Computed values

| Formula | Symmetry | Theory | Remark | Highest zone-center phonon frequency [cm-1] |
|---|---|---|---|---|
| Ta3W2Ru3 | Imm2 | PET-OMat-S (machine-learned potential) | without LO-TO splitting | 228 |